Calculations on PtN2 (Pa-3) (+2.4% biaxial strain in the (001) plane) with DFT-r2SCAN yield a ρ_calc of 12.69 g cm⁻³, a mean nearest-neighbor separation of 1.638 Å, a minimum first-shell distance around N of 1.416 Å, a distance from N to its farthest first-shell neighbor of 1.416 Å and an εzz (z normal to the (001) plane) of -0.555 %.